First-principles data

Compound & Space group & Method & Magnetic moment [Bohr magnetons per atom] \\
\hline
double perovskite TiMgLa2O6 & - & r²SCAN+U & 0.00 \\
Ag2ZnIn2S5 & C2221 & r2SCAN meta-GGA & 0.00 \\